Simulation summary

DFT-r2SCAN predicts that CaSnB₂S₆ (space group R-3) has an average volume per atom of 21.1 A^3/atom.
r2SCAN+rVV10 gives Ag₂GeBr₄ (space group Fdd2) a convex hull distance ΔE_hull of 27 meV/atom, a cohesive energy per atom of 2.80 eV per atom and a density ρ of 5.37 g/cc.
r2SCAN shifted to the HSE06 gap predicts that the strontium gadolinium bismuth oxide Sr₄GdBiO₈ (space group P2/m) has a n(589 nm) at 36° from c of 1.73, a refractive index n along [010] at λ = 589 nm of 2.08 and a refractive index at 589 nm in a direction 37° from the a axis of 2.08.
DFT-r2SCAN gives PbCrTeO₆ (space group C2) an average spin moment per Cr atom including induced moments of 2 μB.